Simulation summary

## Ge2Mn3Ru3 in Amm2, #38
r2SCAN+rVV10 results
density of states within about 0.2 eV of the Fermi level: 0.678 states/eV per atom
spin polarisation near the Fermi level: -7.60 %
largest spin moment on one atom: 3.660 μB

## SnAs (tin arsenide) in Fm-3m, #225, on the lattice of SnP
DFT (PBEsol) results
density of states within about 0.2 eV of the Fermi level: 0.290 states/eV per atom
mean Fermi velocity: 15.77 10⁵ m/s